When a neutral Sc vacancy (site 2 of 4) in Sc5In3N8 [P2/m] (32-atom cell) is calculated with HSE06, the calculated maximum gap around the Fermi energy is 2.694 eV and the calculated ε(lowest unoccupied) − ε(highest occupied) is 0.000 eV.
When neutral V_Al (site 5 of 5) in ordered AlAs0.4Sb0.6 [R3m] (40 atoms/cell) is calculated with HSE06 (remark: doubtful: the moment doesn't fit the electron count, so bands are partly filled on this k-mesh), the calculated maximum gap around the Fermi energy is 0.401 eV, the calculated ε(lowest unoccupied) − ε(highest occupied) is 0.000 eV, the total magnetization of the cell is 1.5 Bohr magnetons and the highest spin magnetic moment among all atomic sites is 0.334 Bohr magnetons.
We ran DD-RSH-CAM on neutral Hf_Ti in MgHfTi2O7 [C2] (33 atoms/cell) and found that its calculated maximum gap around the Fermi energy is 7.237 eV and its calculated ε(lowest unoccupied) − ε(highest occupied) is 7.237 eV.
We ran HSE06 on neutral V_O in Ba2ScBiO6 [Fm-3m] (30 atoms/cell) and found that its calculated maximum gap around the Fermi energy is 2.787 eV and its calculated ε(lowest unoccupied) − ε(highest occupied) is 2.787 eV.